Relaxed structures from a DFT study of O on Sb's site at the Al core of the 30° Shockley partial in AlSb (F-43m)

They can include metastable forms and reference structures, such as a clean host or a free molecule. Learned potentials proposed many of the starting structures, and made any amorphous part.

The defect in the dipole's cell (Al288OSb287, charge +1), relaxed in r2SCAN:
576
Lattice="23.3494 -21.4254 1.0394 22.1577 21.4254 -0.9375 0 0 17.4789" pbc="T T T"
Sb 13.608 10.257 -0.397
Al 16.148 11.147 -0.266
Al 31.293 11.126 -0.337
Sb 18.729 6.686 -0.205
Sb 26.305 6.668 -0.165
Al 21.258 7.564 -0.167
Al 28.813 7.561 -0.22
Sb 21.228 10.238 -0.185
Sb 28.787 10.228 -0.233
Al 23.752 11.124 -0.178
Sb 16.173 13.834 -0.248
Al 18.718 14.702 -0.159
Al 26.271 14.689 -0.177
Sb 23.882 3.104 -0.084
Al 18.804 4.014 -0.132
Al 26.397 3.998 -0.112
Sb 23.754 13.799 -0.144
Sb 18.783 17.379 -0.075
Sb 26.298 17.364 -0.097
Al 24.007 0.432 0.05
Al 16.576 0.457 0.05
Al 21.322 18.286 -0.042
Sb 14.12 -0.489 0.136
Al 33.529 4.286 0.158
Al 14.144 -3.171 0.297
Al 29.28 -3.112 0.259
Sb 31.913 -7.547 0.424
Sb 34.473 -3.887 0.422
Al 11.686 -6.871 0.495
Al 34.442 -6.599 0.524
Sb 11.714 -4.241 0.506
Sb 9.139 -7.643 0.638
Al 6.643 -3.152 0.771
Al 37.029 -3.07 0.916
Sb 6.695 -0.459 0.93
Al 4.245 0.484 1.039
Sb 44.882 -0.457 1.155
Al 42.379 0.447 1.214
Sb 4.598 3.143 1.306
Sb 37.184 -0.413 1.368
Al 7.169 4.013 1.389
Al 37.581 4.093 1.544
Sb 7.231 6.693 1.49
Sb 37.611 6.743 1.643
Al 9.784 7.551 1.7
Sb 12.441 3.075 1.827
Sb 32.561 10.301 1.842
Al 12.339 11.177 1.762
Sb 35.104 3.206 1.865
Sb 14.91 6.686 1.872
Al 32.55 7.651 1.861
Sb 17.425 10.255 1.934
Sb 10.437 -0.671 1.996
Al 14.972 4.007 1.958
Sb 22.525 6.671 2.028
Sb 30.07 6.691 1.969
Al 17.447 7.575 1.965
Al 25.043 7.557 2.023
Sb 25.011 10.229 2.004
Al 19.962 11.13 1.998
Al 27.526 11.116 1.962
Sb 19.975 13.808 2.03
Sb 27.52 13.786 1.99
Sb 32.714 -0.468 2.15
Sb 20.082 3.115 2.076
Sb 27.602 3.101 2.111
Al 22.605 3.999 2.092
Al 30.079 4.022 2.102
Al 22.504 14.698 2.051
Sb 22.556 17.375 2.136
Al 25.081 18.281 2.115
Sb 25.307 -0.462 2.231
Al 27.816 0.432 2.203
Sb 20.295 -18.292 2.302
Al 22.846 -17.394 2.308
Sb 17.736 -0.451 2.295
Al 12.822 0.448 2.253
Al 20.244 0.446 2.251
Sb 22.964 -14.721 2.417
Al 25.499 -13.829 2.437
Al 22.991 -6.69 2.446
Sb 22.932 -4.017 2.377
Al 17.881 -3.125 2.402
Al 25.455 -3.132 2.386
Al 17.967 -13.806 2.487
Sb 25.534 -11.152 2.474
Sb 17.971 -11.138 2.52
Al 20.49 -10.251 2.474
Al 28.069 -10.264 2.527
Sb 20.47 -7.578 2.46
Sb 28.067 -7.586 2.501
Al 15.423 -6.712 2.542
Sb 15.38 -4.036 2.495
Sb 30.561 -4.015 2.489
Al 33.089 -3.093 2.545
Al 30.6 -6.693 2.586
Al 10.401 -3.286 2.618
Sb 33.161 -11.175 2.689
Al 12.94 -10.298 2.662
Sb 12.924 -7.635 2.701
Sb 35.712 -7.548 2.741
Al 35.04 0.648 2.653
Al 7.874 -6.76 2.839
Sb 7.887 -4.096 2.903
Al 38.264 -6.703 2.98
Al 8.159 0.454 3.001
Sb 38.33 -4.026 3.068
Al 40.89 -3.148 3.166
Sb 3.072 -0.461 3.231
Al 0.577 0.457 3.288
Sb 41.15 -0.479 3.388
Al 38.656 0.392 3.489
Sb 8.493 3.082 3.558
Sb 38.789 3.098 3.682
Al 11.073 3.912 3.943
Sb 11.069 6.617 3.916
Al 36.362 7.619 3.852
Al 33.843 4.179 4.043
Sb 33.827 6.817 4.014
Al 13.605 7.555 4.032
Sb 13.607 10.252 3.973
Sb 28.791 10.247 4.142
Al 16.148 11.136 4.112
Al 31.298 11.154 4.052
Sb 16.171 13.819 4.14
Sb 16.264 3.116 4.186
Sb 31.411 3.101 4.218
Al 18.803 4.005 4.247
Sb 18.724 6.681 4.168
Sb 26.309 6.674 4.211
Al 21.257 7.56 4.209
Al 28.815 7.58 4.163
Sb 21.231 10.236 4.186
Al 23.757 11.124 4.197
Sb 23.766 13.801 4.225
Al 18.713 14.695 4.219
Al 26.288 14.694 4.195
Sb 23.862 3.105 4.299
Al 26.362 4.003 4.295
Sb 18.774 17.371 4.314
Sb 26.34 17.374 4.27
Al 21.309 18.277 4.336
Sb 21.542 -0.454 4.425
Sb 29.013 -0.467 4.436
Al 24.047 0.435 4.412
Al 31.508 0.402 4.366
Al 16.415 0.451 4.449
Sb 24.122 -18.287 4.489
Al 26.671 -17.387 4.527
Al 19.133 -17.401 4.555
Sb 26.765 -14.712 4.626
Al 21.724 -13.823 4.618
Sb 24.256 -7.582 4.641
Al 19.212 -6.691 4.648
Sb 19.154 -4.019 4.584
Sb 26.729 -4.027 4.595
Al 21.665 -3.126 4.554
Al 29.254 -3.131 4.641
Sb 13.884 -0.469 4.563
Sb 19.206 -14.723 4.652
Al 29.308 -13.827 4.703
Sb 21.745 -11.146 4.656
Sb 29.351 -11.144 4.726
Al 16.722 -10.253 4.719
Al 24.27 -10.257 4.658
Sb 16.7 -7.585 4.713
Al 26.785 -6.701 4.673
Al 14.103 -3.14 4.671
Sb 14.214 -11.156 4.818
Al 31.893 -10.255 4.85
Sb 31.912 -7.559 4.794
Sb 34.483 -3.91 4.789
Al 11.63 -6.699 4.872
Al 34.447 -6.617 4.895
Sb 11.595 -4.001 4.889
Sb 9.13 -7.609 5.015
Al 6.711 -3.166 5.14
Sb 6.972 -0.48 5.241
Al 37.068 -3.106 5.253
Al 35.115 0.696 5.262
Al 4.441 0.452 5.369
Sb 44.82 -0.466 5.553
Al 42.325 0.445 5.624
Sb 37.44 -0.478 5.705
Sb 4.615 3.128 5.659
Al 7.178 4.002 5.735
Sb 7.237 6.685 5.847
Al 37.608 4.09 5.892
Sb 37.631 6.746 6.004
Sb 35.129 3.223 6.131
Al 9.786 7.548 6.063
Al 12.338 11.174 6.133
Sb 12.398 3.049 6.219
Sb 14.895 6.668 6.247
Al 32.566 7.649 6.219
Sb 32.566 10.299 6.22
Al 14.946 3.983 6.336
Sb 30.086 6.685 6.329
Al 17.436 7.562 6.338
Sb 17.421 10.243 6.31
Al 27.531 11.109 6.345
Al 30.14 4.012 6.388
Sb 22.533 6.671 6.404
Al 25.053 7.554 6.402
Sb 25.014 10.226 6.381
Al 19.959 11.122 6.367
Sb 19.979 13.799 6.399
Sb 27.517 13.778 6.372
Al 22.508 14.695 6.417
Sb 32.961 -0.397 6.501
Sb 20.095 3.118 6.455
Sb 27.645 3.105 6.471
Al 22.62 3.999 6.487
Sb 22.567 17.371 6.499
Al 25.091 18.285 6.471
Sb 17.77 -0.452 6.599
Sb 25.278 -0.463 6.63
Al 20.271 0.449 6.588
Al 27.776 0.433 6.612
Sb 20.384 -18.3 6.722
Al 22.904 -17.39 6.704
Sb 22.98 -14.714 6.795
Al 25.507 -13.815 6.813
Sb 25.543 -11.139 6.846
Al 20.496 -10.244 6.848
Sb 20.47 -7.572 6.838
Al 22.991 -6.689 6.822
Sb 15.385 -4.035 6.838
Sb 22.928 -4.016 6.756
Al 17.887 -3.124 6.759
Al 25.448 -3.133 6.763
Al 12.667 0.428 6.806
Al 17.981 -13.798 6.852
Sb 17.98 -11.13 6.896
Al 28.077 -10.253 6.901
Sb 28.079 -7.573 6.872
Al 15.431 -6.707 6.899
Sb 30.588 -3.993 6.853
Al 33.119 -3.051 6.898
Al 12.937 -10.286 7.004
Sb 12.929 -7.628 7.001
Al 30.615 -6.676 6.952
Sb 33.161 -11.18 7.059
Sb 35.708 -7.554 7.118
Al 7.874 -6.781 7.238
Al 10.375 -3.283 7.193
Sb 7.867 -4.118 7.319
Al 38.256 -6.699 7.361
Sb 38.307 -4.018 7.461
Al 40.868 -3.141 7.546
Sb 3.124 -0.455 7.526
Al 0.626 0.457 7.607
Al 7.999 0.484 7.556
Sb 10.369 -0.664 7.809
Sb 41.065 -0.465 7.808
Al 38.566 0.469 7.944
Sb 8.451 3.115 7.947
Sb 38.814 3.144 8.047
Al 36.373 7.626 8.209
Al 11.048 3.929 8.324
Al 33.849 4.107 8.3
Sb 11.059 6.629 8.29
Sb 13.605 10.257 8.347
Sb 33.858 6.758 8.353
Al 13.599 7.561 8.404
Al 31.313 11.099 8.448
Sb 18.728 6.686 8.537
Al 28.841 7.547 8.535
Sb 28.799 10.217 8.518
Al 16.148 11.14 8.485
Sb 16.174 13.826 8.514
Sb 16.277 3.115 8.551
Sb 31.409 3.135 8.568
Al 18.802 4.014 8.613
Sb 26.326 6.664 8.589
Al 21.258 7.565 8.577
Sb 21.227 10.238 8.557
Al 23.752 11.124 8.566
Sb 23.753 13.799 8.598
Al 18.719 14.696 8.585
Al 26.271 14.689 8.567
Sb 26.298 17.364 8.645
Al 31.628 0.472 8.657
Sb 23.915 3.11 8.684
Al 26.443 3.994 8.683
Sb 18.789 17.371 8.672
Al 21.328 18.281 8.7
Sb 21.506 -0.447 8.811
Sb 29.119 -0.449 8.77
Al 24.021 0.437 8.804
Al 16.576 0.457 8.791
Sb 24.16 -18.29 8.879
Al 19.164 -17.39 8.93
Al 26.699 -17.389 8.897
Al 21.656 -3.119 8.929
Sb 14.12 -0.489 8.877
Sb 19.216 -14.713 9.022
Sb 26.774 -14.712 8.993
Al 21.733 -13.816 8.99
Sb 21.756 -11.141 9.027
Al 24.279 -10.25 9.03
Sb 24.268 -7.574 9.012
Al 19.202 -6.683 9.022
Al 26.796 -6.688 9.042
Sb 19.141 -4.009 8.959
Sb 26.746 -4.012 8.963
Al 14.145 -3.172 9.038
Al 29.275 -3.118 9.002
Al 29.318 -13.835 9.069
Sb 29.354 -11.149 9.096
Al 16.713 -10.247 9.088
Sb 16.686 -7.576 9.087
Sb 14.197 -11.133 9.186
Al 31.893 -10.256 9.22
Sb 31.908 -7.56 9.165
Al 11.686 -6.871 9.238
Sb 11.713 -4.241 9.246
Sb 34.462 -3.91 9.159
Al 34.44 -6.614 9.268
Sb 9.146 -7.663 9.398
Al 6.644 -3.153 9.514
Al 37.023 -3.07 9.636
Sb 6.695 -0.459 9.671
Al 4.245 0.485 9.781
Sb 44.902 -0.464 9.897
Al 42.405 0.443 9.955
Sb 37.201 -0.41 10.086
Sb 4.597 3.144 10.051
Al 7.168 4.014 10.13
Sb 7.231 6.695 10.233
Al 37.63 4.088 10.25
Sb 35.122 3.31 10.443
Sb 37.63 6.748 10.37
Al 9.784 7.554 10.443
Al 12.338 11.185 10.507
Sb 12.436 3.075 10.565
Sb 14.907 6.686 10.612
Al 32.64 7.521 10.618
Sb 32.597 10.203 10.61
Sb 10.436 -0.672 10.735
Al 14.966 4.007 10.696
Sb 30.123 6.666 10.715
Al 17.444 7.573 10.707
Sb 25.012 10.23 10.746
Sb 17.425 10.252 10.681
Al 19.96 11.131 10.739
Al 27.529 11.114 10.702
Sb 27.522 13.784 10.732
Sb 20.085 3.116 10.819
Al 22.61 3.999 10.839
Al 30.3 4.002 10.843
Sb 22.529 6.671 10.769
Al 25.048 7.557 10.763
Sb 19.975 13.808 10.774
Al 22.503 14.699 10.792
Sb 32.766 -0.439 10.911
Sb 27.763 3.113 10.874
Sb 22.557 17.375 10.881
Al 25.081 18.282 10.856
Sb 17.735 -0.45 11.036
Sb 25.338 -0.448 10.982
Al 12.82 0.448 10.993
Al 20.244 0.447 10.992
Al 27.857 0.439 10.958
Sb 20.382 -18.301 11.108
Al 22.905 -17.391 11.082
Sb 22.944 -4.007 11.121
Al 17.881 -3.124 11.145
Al 25.468 -3.121 11.132
Sb 22.98 -14.716 11.169
Al 17.977 -13.796 11.217
Al 25.51 -13.822 11.184
Sb 25.542 -11.144 11.219
Al 20.499 -10.242 11.213
Sb 20.478 -7.569 11.202
Sb 28.074 -7.577 11.244
Al 22.999 -6.681 11.189
Sb 15.38 -4.036 11.238
Sb 30.571 -4.001 11.228
Sb 17.983 -11.128 11.258
Al 28.076 -10.256 11.27
Al 15.423 -6.712 11.286
Al 30.607 -6.68 11.324
Al 33.098 -3.071 11.276
Al 35.069 0.796 11.258
Sb 33.161 -11.171 11.434
Al 12.937 -10.295 11.405
Sb 12.922 -7.633 11.446
Al 10.401 -3.286 11.358
Sb 35.71 -7.537 11.491
Al 7.876 -6.763 11.584
Sb 7.888 -4.098 11.646
Al 38.256 -6.675 11.728
Al 8.16 0.457 11.74
Sb 38.309 -3.986 11.82
Al 40.884 -3.148 11.903
Sb 3.075 -0.46 11.975
Al 0.582 0.458 12.035
Sb 41.163 -0.483 12.123
Al 38.675 0.393 12.201
Sb 8.495 3.084 12.299
Sb 38.78 3.086 12.408
Al 36.374 7.623 12.578
Al 11.074 3.913 12.683
Sb 11.07 6.619 12.657
Sb 13.607 10.256 12.715
Sb 33.92 6.631 12.812
Al 13.605 7.558 12.773
Al 31.313 11.128 12.775
Sb 16.257 3.114 12.922
Al 34.283 3.95 12.885
Sb 18.723 6.679 12.906
Sb 26.321 6.669 12.943
Al 21.254 7.562 12.944
Al 28.83 7.57 12.878
Sb 21.229 10.237 12.924
Sb 28.799 10.239 12.875
Al 16.146 11.146 12.853
Al 23.753 11.127 12.932
Sb 16.168 13.833 12.88
Al 26.286 14.697 12.932
Sb 23.895 3.108 13.028
Sb 31.676 3.119 13.031
Al 18.794 4.003 12.982
Al 26.409 3.996 13.005
Sb 23.765 13.804 12.965
Al 18.711 14.702 12.96
Sb 26.34 17.376 13.01
Al 24.051 0.438 13.148
Al 31.594 0.434 13.148
Sb 18.767 17.379 13.056
Al 21.303 18.282 13.076
Sb 21.546 -0.453 13.164
Sb 29.084 -0.442 13.187
Al 16.41 0.45 13.187
Sb 24.146 -18.288 13.265
Al 19.127 -17.396 13.309
Al 26.688 -17.384 13.284
Sb 19.155 -4.021 13.325
Sb 26.753 -4.009 13.339
Al 21.666 -3.125 13.295
Sb 13.88 -0.47 13.302
Sb 19.195 -14.725 13.391
Sb 26.772 -14.707 13.373
Al 21.718 -13.822 13.362
Al 29.314 -13.819 13.447
Sb 21.744 -11.146 13.398
Al 24.272 -10.251 13.401
Sb 24.265 -7.575 13.383
Al 19.211 -6.694 13.389
Al 26.796 -6.685 13.416
Al 14.101 -3.141 13.411
Al 29.284 -3.106 13.389
Sb 29.356 -11.134 13.469
Al 16.724 -10.261 13.458
Sb 16.701 -7.592 13.455
Sb 31.916 -7.54 13.536
Sb 34.468 -3.875 13.531
Sb 14.218 -11.157 13.555
Al 31.896 -10.241 13.593
Al 11.628 -6.7 13.613
Al 34.445 -6.592 13.642
Sb 11.593 -4.003 13.63
Sb 9.134 -7.629 13.751
Al 35.264 1.244 13.83
Al 6.709 -3.159 13.876
Al 37.016 -3.009 13.979
Sb 6.973 -0.475 13.98
Al 4.442 0.455 14.112
O 35.506 3.145 14.054
Sb 44.81 -0.46 14.295
Sb 37.36 -0.34 14.42
Al 42.311 0.45 14.366
Sb 4.628 3.129 14.41
Al 37.182 3.85 14.434
Al 7.188 4.005 14.48
Sb 7.243 6.688 14.589
Sb 37.512 6.558 14.712
Al 9.791 7.553 14.804
Al 32.57 7.604 14.907
Sb 32.575 10.263 14.946
Al 12.341 11.184 14.873
Sb 12.399 3.049 14.958
Sb 14.896 6.667 14.985
Sb 17.423 10.244 15.044
Al 14.946 3.983 15.074
Al 30.184 4.027 15.076
Sb 22.529 6.671 15.134
Sb 30.081 6.69 15.063
Al 17.436 7.563 15.075
Al 25.047 7.557 15.123
Sb 25.01 10.228 15.112
Al 19.959 11.125 15.105
Al 27.526 11.111 15.069
Sb 19.979 13.802 15.137
Sb 27.515 13.78 15.106
Sb 20.089 3.116 15.182
Sb 27.681 3.106 15.188
Al 22.611 3.999 15.199
Al 22.507 14.698 15.156
Sb 22.565 17.376 15.237
Al 25.089 18.287 15.209
Sb 17.765 -0.456 15.336
Sb 33.17 -0.155 15.255
Al 20.266 0.446 15.322
Al 27.782 0.431 15.334
Sb 25.281 -0.464 15.362
Sb 20.348 -18.296 15.482
Al 22.883 -17.385 15.457
Sb 22.976 -14.71 15.538
Sb 22.925 -4.027 15.494
Al 17.883 -3.128 15.497
Al 25.448 -3.136 15.5
Al 12.667 0.429 15.545
Al 17.888 -13.904 15.585
Al 25.508 -13.806 15.555
Sb 17.933 -11.21 15.631
Sb 25.552 -11.126 15.587
Al 20.457 -10.288 15.586
Al 28.09 -10.227 15.641
Sb 20.453 -7.606 15.577
Sb 28.109 -7.538 15.612
Al 15.428 -6.715 15.638
Al 22.977 -6.705 15.561
Sb 15.382 -4.041 15.577
Sb 30.663 -3.903 15.597
Al 33.205 -2.882 15.646
Al 12.938 -10.296 15.737
Sb 12.926 -7.637 15.74
Al 30.65 -6.611 15.694
Sb 33.165 -11.173 15.798
Sb 35.71 -7.54 15.856
Al 10.374 -3.281 15.932
Al 7.869 -6.773 15.959
Al 38.249 -6.657 16.086
Sb 7.865 -4.112 16.051
Sb 38.283 -3.96 16.175
Al 40.854 -3.124 16.282
Sb 3.118 -0.453 16.265
Al 0.618 0.459 16.347
Al 8.002 0.485 16.295
Sb 10.37 -0.663 16.549
Sb 41.031 -0.447 16.546
Al 38.521 0.471 16.691
Sb 8.459 3.115 16.689
Sb 38.538 3.149 16.687
Al 36.391 7.589 16.933
Sb 11.063 6.63 17.029
Al 11.054 3.929 17.065
Sb 33.838 6.814 17.105
Al 13.603 7.56 17.142
Sb 16.279 3.115 17.288
Sb 31.252 3.109 17.346
Al 31.628 0.453 17.369
Sb 21.495 -0.454 17.544
Sb 29.108 -0.443 17.5
Sb 24.153 -18.289 17.617
Al 18.979 -17.404 17.614
Al 26.696 -17.386 17.636
Sb 26.775 -14.71 17.73
Al 21.699 -13.834 17.723
Sb 24.264 -7.582 17.748
Sb 19.135 -4.02 17.695
Sb 26.75 -4.013 17.699
Al 21.649 -3.127 17.664
Sb 19.167 -14.736 17.756
Al 29.319 -13.831 17.806
Sb 21.737 -11.157 17.763
Sb 29.357 -11.144 17.833
Al 16.704 -10.269 17.822
Al 24.266 -10.259 17.766
Sb 16.679 -7.595 17.822
Al 19.194 -6.696 17.757
Al 26.794 -6.69 17.778
Sb 14.189 -11.164 17.916
Al 31.896 -10.247 17.956
